- Ca2PdO3 [Immm]: r²SCAN volume 13.2 Å³ per atom
- Ti5Al2CN2 [R-3m], neutral C monovacancy (VC), 40-atom supercell: r²SCAN mean outward shift of the defect site's first shell of neighbours 0.065 Å, largest shift of a host atom 0.065 Å
- CsCrTe2 [C2/m]: GGA-PBEsol elastic Debye temperature 198.9 K
- CoAuIn [P3m1], (11-20) slab, thickness t = 6.7 Å: vdW-DF-cx work function 4.49 eV
- LiSc2BiO6 [R3]: HISS theoretical widest gap near the Fermi level 4.694 eV, theoretical gap between filled and empty levels 4.694 eV, shear modulus (Hill average) 66.23 GPa, Young's modulus (Hill average) 167.5 GPa, elastic constant C11 237.7 GPa, elastic constant C12 99.90 GPa
- TaNi7As2 [I4/mmm], (1 0 0) slab, thickness t = 7.3 Å: HSE density of states within about 0.2 eV of the Fermi level 0.375 states/eV per atom
- LaY14Zr [P4/mmm], neutral La-on-Y antisite (LaY) (site 4 of 5), relative to the pure elements, supercell of 32 atoms: r²SCAN defect formation energy -0.01 eV
- RhNi [I41/amd], (1 0 0) slab, thickness t = 5.4 Å: DFT-LDA density of states within about 0.2 eV of the Fermi level 2.014 states/eV per atom, spin polarisation near the Fermi level 3.22 %, largest spin moment on one atom 0.399 μB
- UCoGe [Pnma]: GGA-PBEsol energy of formation -0.34 eV per atom
- Pt5Al3 [Pbam], Ni incorporated on the Pt sublattice (NiPt) (next to 5 Al and 7 Pt), substitution level 1/20: HSE substitution energy 0.64 eV
- Mg2Si [Pnma], Ca incorporated on the Mg sublattice (CaMg) (13-fold site), substitution level 1/32: AM05 (remark: doubtful: it includes the strain energy of another functional's geometry) substitution energy -0.95 eV
- Fe5AlSi4 [P4/mmm], (101) surface, 5.4 Å film: PBEsol+SOC net moment 0.49 μB per atom
- La3Cu2Zn [P4/mmm]: r²SCAN energy of formation -0.18 eV per atom
- Rb2ZnGe [Cmcm]: HSE03 theoretical smallest direct gap 0.744 eV
- K2NaNbO4 [I-4], (1 0 0) slab, thickness t = 14.3 Å: BEEF-vdW (remark: doubtful: it includes the strain energy of another functional's geometry) surface energy 0.50 J/m²
- Nb5WMo4 [P4/mmm], (1 0 1) slab, thickness t = 9.4 Å: r²SCAN mean distance to the nearest neighbour 2.663 Å, distance between the film's outermost nuclei 8.539 Å
- Mg3ZnO4 [Cm], (0 1 0) slab, thickness t = 4.9 Å: HISS ionization potential 7.01 eV
- Hf2Zr5MoC4N4 [Cm], long dopant–dopant distance: GGA-PBEsol density of states within about 0.4 eV of the Fermi level 0.283 states/eV per atom
- YbRu2Si2 [I4/mmm]: r²SCAN volume 16.5 Å³ per atom
- Ru3PtAl4 [R-3m], (11-20) slab, thickness t = 6.3 Å: HSE (remark: doubtful: it includes the strain energy of another functional's geometry) surface energy 2.53 J/m²
- TaIr [I41/amd]: GGA-PBEsol elastic Debye temperature 300.9 K
- ZnHfO3 [R-3]: r²SCAN energy of formation -2.82 eV per atom
- CuAl2O4 [Fd-3m]: HSE largest spin moment on one atom 0.825 μB
- Na3Tl2Br5 [C2/m]: r²SCANh theoretical widest gap near the Fermi level 4.385 eV, theoretical gap between filled and empty levels 4.385 eV